{"formula": "AlMe2(OiPr) adsorbed on bare C54-TiSi2(001)", "case": "coverage 0.64 per nm², intact", "xc": "rev-vdW-DF2", "remark": "not checked against measurements; the thin slab distorts; counts from the monomer, though the vapour can be largely dimers; the surface is metastable, as it has a lower form; a bond of the surface opens", "Ead (negative values indicate attraction to the surface) [eV]": -2.41}
{"formula": "1,3-dimethylimidazol-2-ylidene adsorbed on β-Si3N4(0001) with 6.0 F and 6.0 NH per nm²", "case": "coverage 0.67 per nm², intact", "xc": "rev-vdW-DF2//r2SCAN+rVV10", "remark": "not checked against measurements", "Ead (negative values indicate attraction to the surface) [eV]": -0.54}
{"formula": "ClF3 adsorbed on amorphous Al2O3 with 7.2 OH per nm²", "case": "coverage 0.90 per nm², intact", "xc": "r2SCAN+rVV10", "remark": "not checked against measurements; one small patch, and a learned potential made the glass; the surface is metastable, as it has a lower form; at best metastable, as a reacted form is lower in r2SCAN+rVV10", "Ead (negative values indicate attraction to the surface) [eV]": -1.27}
{"formula": "HfCl4 on alpha-cristobalite SiO2(101) bearing 4.9 surface NH2 groups per nm²", "case": "coverage 0.61 per nm², intact", "xc": "rev-vdW-DF2//r2SCAN+rVV10", "remark": "not checked against measurements; the surface is metastable, as it has a lower form", "Ead (negative values indicate attraction to the surface) [eV]": -1.43}
{"formula": "HCN adsorbate on Cu(111)", "xc": "rev-vdW-DF2", "remark": "this method missed its lab check", "adsorption energy, with more negative values meaning stronger binding [eV]": -0.36, "ΔE_form with CH4, NH3 and H2 gases as the energy reference [eV]": 2.85}
{"formula": "RuCp2 adsorbed on bare bixbyite Y2O3(111)", "case": "coverage 0.52 per nm², intact", "xc": "rev-vdW-DF2//r2SCAN+rVV10", "remark": "not checked against measurements", "Ead (negative values indicate attraction to the surface) [eV]": -0.99}
{"formula": "clean GaN(10-10) with adsorbed HfCl4", "case": "coverage 1.01 per nm², intact", "xc": "RPBE-D3//r2SCAN+rVV10", "remark": "not checked against measurements", "Ead (negative values indicate attraction to the surface) [eV]": -3.29}
{"formula": "NH2 adsorbed on Si0.5Ge0.5(100) with OH on the Si and H on the Ge of each dimer, on alternate sides of the row", "case": "coverage 0.82 per nm², intact", "xc": "ωB97M-V//r2SCAN+rVV10", "remark": "not checked against measurements; one random arrangement of the alloy; at best metastable, as a reacted form is lower in r2SCAN+rVV10; a bond of the surface opens", "Ead (negative values indicate attraction to the surface) [eV]": -2.26}
{"formula": "atomic O adsorbed on hydroxylated bixbyite In2O3(111), with 3.4 bridging OH per nm²", "case": "coverage 0.56 per nm²", "xc": "RPBE-D3//r2SCAN+rVV10", "remark": "not checked against measurements; a bond of the surface opens", "Ead (negative values indicate attraction to the surface) [eV]": -2.05, "Ead referenced to 0.5 O2 [eV]": 0.84}
{"formula": "atomic Cl adsorbed on bare anatase TiO2(101)", "case": "coverage 0.86 per nm²", "xc": "HSE06-D3//r2SCAN+rVV10", "remark": "not checked against measurements", "Ead (negative values indicate attraction to the surface) [eV]": -0.57, "Ead referenced to 0.5 Cl2 [eV]": 0.75}
{"formula": "Si(CH3)3(OC(CH3)(CHC(CH3)(O)))* on Mo(110)", "xc": "optB88-vdW//rev-vdW-DF2", "remark": "the same calculation in rev-vdW-DF2 missed its lab check", "adsorption energy, with more negative values meaning stronger binding [eV]": -3.40, "ΔE_form (ref. CH4(g), H2O(g), SiH4(g), H2(g)) [eV]": 2.13}
{"formula": "clean Cu2O(111) with adsorbed WF6", "case": "coverage 0.81 per nm², intact", "xc": "RPBE-D3//r2SCAN+rVV10", "remark": "not checked against measurements", "Ead (negative values indicate attraction to the surface) [eV]": -0.74}
{"formula": "GaMe3 adsorbed on fluorinated monoclinic ZrO2(-111), with 18.0 F per nm²", "case": "coverage 0.75 per nm², intact", "xc": "RPBE-D3//r2SCAN+rVV10", "remark": "not checked against measurements; the surface is metastable, as it has a lower form; a bond of the surface opens", "Ead (negative values indicate attraction to the surface) [eV]": -0.90}
{"formula": "adsorbed SiI2 on Si-terminated tetragonal MoSi2(112)", "xc": "r2SCAN+rVV10//rev-vdW-DF2", "remark": "the same calculation in rev-vdW-DF2 missed its lab check; a pose with a barely broken bond is lower; some starts fell apart, so it may be short-lived", "adsorption energy, with more negative values meaning stronger binding [eV]": -2.71, "ΔE_form with HI, SiH4 and H2 gases as the energy reference [eV]": -2.53}
{"formula": "SiCl4 on H-terminated diamond(100)-(2×1), one H per dimer atom", "case": "coverage 0.99 per nm², intact", "xc": "r2SCAN+rVV10", "remark": "not checked against measurements", "Ead (negative values indicate attraction to the surface) [eV]": -0.35}
{"formula": "Cu(acac)2 adsorbed on Al-terminated θ-CuAl2(001)", "case": "acac: acetylacetonate", "xc": "RPBE//rev-vdW-DF2", "remark": "the same calculation in rev-vdW-DF2 missed its lab check; a bond is so stretched that an adsorbate may be little more than its pieces", "adsorption energy, with more negative values meaning stronger binding [eV]": -2.06, "ΔEf [Cu(s), CH4(g), H2O(g), H2(g) reference] [eV]": 11.35}
{"formula": "SiH2Cl2 adsorbed on Ni/Si-terminated NiSi(111)", "xc": "r2SCAN+rVV10//rev-vdW-DF2", "remark": "the same calculation in rev-vdW-DF2 missed its lab check", "adsorption energy, with more negative values meaning stronger binding [eV]": -0.42, "ΔE_form with HCl, SiH4 and H2 gases as the energy reference [eV]": -2.08}
{"formula": "MeSO3H adsorbed on hydroxylated monoclinic HfO2(-111), with 2.3 terminal OH and 2.3 bridging OH per nm²", "case": "coverage 0.76 per nm², intact", "xc": "rev-vdW-DF2//r2SCAN+rVV10", "remark": "not checked against measurements; at best metastable, as a reacted form is lower in r2SCAN+rVV10", "Ead (negative values indicate attraction to the surface) [eV]": -1.27}
{"formula": "benzotriazole adsorbed on bare monoclinic WO3(001)", "case": "coverage 0.92 per nm², intact", "xc": "HSE06-D3//r2SCAN+rVV10", "Ead (negative values indicate attraction to the surface) [eV]": -1.36}
{"formula": "H2O2 adsorbate on 4H-SiC(0001) with a complete Si–H termination layer", "case": "coverage 1.02 per nm², intact", "xc": "HSE06-D3//r2SCAN+rVV10", "remark": "not checked against measurements; at best metastable, as a reacted form is lower in r2SCAN+rVV10", "Ead (negative values indicate attraction to the surface) [eV]": -0.17}
{"formula": "Ga(NMe2)3 adsorbed on bare wurtzite ZnO(10-10)", "case": "coverage 0.75 per nm², intact", "xc": "r2SCAN+rVV10", "remark": "not checked against measurements; counts from the monomer, though the vapour can be largely dimers", "Ead (negative values indicate attraction to the surface) [eV]": -3.46}
{"formula": "CH3F/Mo3Si(110) (Si-terminated)", "xc": "RPBE//rev-vdW-DF2", "remark": "the same calculation in rev-vdW-DF2 missed its lab check", "adsorption energy, with more negative values meaning stronger binding [eV]": 0.13, "ΔE_form with CH4, HF and H2 gases as the energy reference [eV]": 1.34}
{"formula": "HMe-amd adsorbed on Al/Sc-terminated Al3Sc(111)", "case": "HMe-amd: N,N'-dimethylacetamidine", "xc": "r2SCAN+rVV10//rev-vdW-DF2", "remark": "the same calculation in rev-vdW-DF2 missed its lab check", "adsorption energy, with more negative values meaning stronger binding [eV]": -1.84, "ΔE_form with CH4, NH3 and H2 gases as the energy reference [eV]": 3.31}
{"formula": "HBr adsorbed on bare AlN(10-10)", "case": "coverage 1.08 per nm², intact", "xc": "RPBE-D3//r2SCAN+rVV10", "remark": "not checked against measurements; at best metastable, as a reacted form is lower in r2SCAN+rVV10", "Ead (negative values indicate attraction to the surface) [eV]": -0.69}
{"formula": "Al(CH3)Cl2 adsorbed on Al/Rh-terminated RhAl(110)", "xc": "RPBE//rev-vdW-DF2", "remark": "the same calculation in rev-vdW-DF2 missed its lab check; some starts fell apart, so it may be short-lived", "adsorption energy, with more negative values meaning stronger binding [eV]": -0.76, "ΔEf [Al(s), CH4(g), HCl(g), H2(g) reference] [eV]": -2.18}
{"formula": "NF3 adsorbed on silicon (100)-(2×1) with one NH2 and one H on every dimer, the NH2 groups lined up on the same side of the row", "case": "coverage 0.85 per nm², intact", "xc": "RPBE-D3//r2SCAN+rVV10", "remark": "not checked against measurements; at best metastable, as a reacted form is lower in r2SCAN+rVV10", "Ead (negative values indicate attraction to the surface) [eV]": -0.10}
{"formula": "NH3 on 1 ML fcc-site H preadsorbed on Ru(0001)", "case": "coverage 0.99 per nm², intact", "xc": "RPBE", "remark": "not checked against measurements", "Ead (negative values indicate attraction to the surface) [eV]": -0.02}
{"formula": "adsorption of HBr on Ta-terminated θ-TaN(0001) (bare)", "case": "coverage 1.12 per nm², intact", "xc": "vdW-DF2", "remark": "the same calculation in r2SCAN+rVV10 missed its lab check; the surface is metastable, as it has a lower form; at best metastable, as a reacted form is lower in r2SCAN+rVV10", "Ead (negative values indicate attraction to the surface) [eV]": -0.22}
{"formula": "NH3 on the Ge(100)-(2×1):Cl surface, one Cl on every dimer atom", "case": "coverage 0.78 per nm², intact", "xc": "RPA+rSE@PBEsol//r2SCAN+rVV10", "remark": "not checked against measurements", "Ead (negative values indicate attraction to the surface) [eV]": -0.47}
{"formula": "Al(CH3CH(CH2)CH3)3 adsorbed on Al/Ni-terminated NiAl(110) precovered with 12.2 Al per nm²", "case": "1.64 nm² cell", "xc": "rev-vdW-DF2", "remark": "this method missed its lab check on clean surfaces", "adsorption energy, with more negative values meaning stronger binding [eV]": -1.15}
{"formula": "acetylacetone (enol) adsorbed on bare CoSi2(111), ending in a Si-Co-Si trilayer", "case": "coverage 0.91 per nm², intact", "xc": "rev-vdW-DF2", "remark": "not checked against measurements", "Ead (negative values indicate attraction to the surface) [eV]": -0.94}
{"formula": "adsorbed SiH4 on Si-terminated tetragonal WSi2(112)", "xc": "RPBE//rev-vdW-DF2", "remark": "the same calculation in rev-vdW-DF2 missed its lab check", "adsorption energy, with more negative values meaning stronger binding [eV]": 0.10}